DFT results

r²SCAN predicts that tetragonal Fe2Ni9As (P4/mmm, tetragonal) has a density of states N(E) averaged over approximately E_F ± 0.4 eV of 0.669 states/eV per atom, a spin polarization near E_F of -51.50 % and a largest atomic spin magnetic moment of 3.197 Bohr magnetons. PET-OMAD-S (machine-learned potential) predicts that rhombohedral Mg4Au3Ga (R-3m, rhombohedral) (remark: without LO-TO splitting) has a top zone-centre optical mode of 252 1/cm. PET-OMAD-S (machine-learned potential) gives rhombohedral Sn2Ge5Te7 (R-3m, rhombohedral) an atomic volume of 27.1 A^3/atom. optB86b-vdW gives hexagonal BI3 (P63/m, hexagonal) (remark: doubtful) a m_e* of 2.03 m₀.